CaRu2Zn3 [P6/mmm] was studied in r²SCAN, where its real part of the dielectric constant at a wavelength of 633 nm equals -3.5 and its ε2 at 633 nm equals 16.
Within r²SCAN, V4WRu [Cmmm] is found to have a real part of the dielectric constant at a wavelength of 633 nm of 3.8 and an ε2 at 633 nm of 37.
Within r²SCAN, Zr2Rh3Cd [P-3m1] is found to have a real part of the dielectric constant at a wavelength of 633 nm of 2.8 and an ε2 at 633 nm of 17.
Within r²SCAN, Sc2NiIr3Si4 [P-4m2] is found to have a real part of the dielectric constant at a wavelength of 633 nm of -5.2 and an ε2 at 633 nm of 13.
PdCuAuZn [F-43m] was studied in r²SCAN, where its real part of the dielectric constant at a wavelength of 633 nm equals -9.6 and its ε2 at 633 nm equals 8.9.
VAsP [C2/m] was studied in r²SCAN, where its real part of the dielectric constant at a wavelength of 633 nm equals 20 and its ε2 at 633 nm equals 17.
Y4ScAg [P4/mmm] was studied in r²SCAN, where its real part of the dielectric constant at a wavelength of 633 nm equals -0.36 and its ε2 at 633 nm equals 15.
La4Ir3 [C2/m] was studied in r²SCAN, where its real part of the dielectric constant at a wavelength of 633 nm equals 5.5 and its ε2 at 633 nm equals 14.
Within r²SCAN, Ca6PtAu5 [Cmmm] is found to have a real part of the dielectric constant at a wavelength of 633 nm of -1.8 and an ε2 at 633 nm of 9.9.
Pd5In2Sb [I4/mmm] was studied in r²SCAN, where its real part of the dielectric constant at a wavelength of 633 nm equals -6.1 and its ε2 at 633 nm equals 12.
Within r²SCAN, PdAg4Au2 [Cmmm] is found to have a real part of the dielectric constant at a wavelength of 633 nm of -9.2 and an ε2 at 633 nm of 9.0.
Ti5Ga2C3 [R-3m] was studied in r²SCAN, where its real part of the dielectric constant at a wavelength of 633 nm equals 4.6 and its ε2 at 633 nm equals 22.